Simulation summary

| Formula | System | Theory | Remark | Result |
|---|---|---|---|---|
| amorphous ZrO2 on amorphous Al2O3 | O atom (bonded to 3 Zr at 1.99 to 2.24 Å; 2.4 Å from the defect's centre; 0.7 Å into the amorphous ZrO2 from the interface) at an O vacancy (charge -1; spin moment 1 μB; 1.9 Å into the amorphous ZrO2 from the interface) in a stack | PBEsol ΔSCF on HSE06 geometries | atoms' shifts narrowly missed their lab check; one small model of the interface; the mean of any spin-split line | O 1s core-level shift with respect to the mean binding energy in the interior of a-ZrO2 without the defect -0.11 eV |
| amorphous indium-gallium oxide (2:1 In:Ga) | O atom (neighbours Ga at 1.81 Å (which has 4 O), Ga at 1.91 Å (5 O), In at 2.18 Å (7 O); 3.74 Å from the defect) at an O vacancy holding one H (charge -1; as H on metal; the missing O was bonded to 1 In and 2 Ga; nearest metals In at 1.7 Å, Ga at 1.9 Å, Ga at 2.4 Å, In at 3.2 Å and Ga at 3.4 Å) | LAK ΔSCF on r2SCAN geometries | not checked against measurements; a learned potential made the glass; it may ionize in a larger cell; metals trap two of the electrons, and in HSE06 such forms are almost never as stable as charge +1; without the cell's charged background, about 0.2 eV higher per unit of positive charge | O 1s core-level shift (CLS) from the mean O binding energy in the pristine film 0.02 eV |
| amorphous indium-zinc oxide (1:1 In:Zn) | O atom (neighbours In at 2.12 Å (which has 5 O), In at 2.14 Å (5 O), Zn at 2.15 Å (4 O), In at 2.19 Å (5 O); 2.6 Å from the defect) at an O vacancy with one H 3.6 Å away (charge -1; as H on metal; the missing O was bonded to 1 In and 3 Zn; the metals nearest to the vacant site are In at 2.0 Å, Zn at 2.1 Å, In at 2.4 Å, In at 2.6 Å and Zn at 3.1 Å) | r2SCAN ΔSCF | not checked against measurements; a learned potential made the glass; it may ionize in a larger cell; metals trap two of the electrons, and in HSE06 such forms are almost never as stable as charge +1; without the cell's charged background, about 0.2 eV higher per unit of positive charge | O 1s core-level shift (CLS) from the mean O binding energy in the pristine film 0.31 eV |
| hydroxylated α-Al2O3(0001), with 15.3 bridging OH per nm² | O atom (in C2H6AlO; bonded to C and Al; accepting an H bond from O) of the adsorbed product of the step O-AlMe2* + H2O2 → O-AlMe(OMe)* + H2O (earlier: AlMe3 monomer binds at O-H and loses Me as CH4), coverage 0.73 per nm² | HSE06 ΔSCF on r2SCAN+rVV10 geometries | not checked against measurements; the product may have lower forms | O 1s core-level shift (CLS) referenced to the O with H and O as bonded neighbors in isolated gas-phase H2O2 -5.50 eV |